Computed values

B19 MoIr (space group Pmma, #51), under biaxial strain of +2% in the (001) plane / MACE-MPA-0 (machine-learned potential) / E_strain: 24.23 meV/atom / mean in-plane stress (negative in compression): 12.35 GPa